Simulation summary

DFT (PBEsol) run on α-cristobalite SiO2(101) with 4.9 single silanols per nm², band of the C-C stretch of CH3 bonded to C (mixed with the rock of CH3 bonded to C; antisymmetric N-C stretch of CH2 bonded to C and N; the 3rd highest in wavenumber of 3 such; one mode per cell) at the reacting site after the step O-H* + SiMe3(NEt2) → O-SiMe2(NEt2)* + CH4, 1.6 nm² cell (remark: the product may have lower forms) finished: average length of the bonds undergoing the stretching vibration = 1.519 Å